Formula & Space group & Functional & Remark & E − E(P3121) [meV/atom] \\
\hline
fluorite-type SiO$_2$ & - & PBEsol+D3(BJ) & doubtful: it includes the strain energy of another functional's geometry & 1070 \\
GeS2 & Pa-3 & r2SCAN-L & doubtful: it includes the strain energy of another functional's geometry & 354.6 \\